Task: estimate the HSE06 on r²SCAN+rVV10 geometries result for a free-standing (001) film of 6 cation layers cut from polar orthorhombic (Pca21) HfO2 (polar axis c, with 1 HF taken up on each face per 26 Å² cell, faces named by its polarization as cut) (remark: not checked against measurements).
Answer: parent-crystal ΔE vs. bulk monoclinic (P21/c) 72.4 meV per cation

Q: What does LDA on r²SCAN+rVV10 geometries give for a free-standing (011) film of 3 cation layers cut from polar orthorhombic (Pca21) ZrO2 (polar axis c, bare, faces named by its polarization as cut) (remark: not checked against measurements)?
A: The parent-crystal ΔE vs. bulk monoclinic (P21/c) is 40.1 meV per cation.

Q: What does HSE06 on r²SCAN+rVV10 geometries give for a vacuum-separated Hf0.5Zr0.5O2 (110) slab containing 6 cation planes and constructed from the tetragonal structure (space group P42/nmc) (hkl for a 3.6 × 3.6 × 5.2 Å cell, Hf/Zr planes alternating, 1 × (O → 2 F) per face per 26 Å²) (remark: not checked against measurements)?
A: The parent-crystal ΔE vs. bulk monoclinic (P21/c) is 124.8 meV per cation.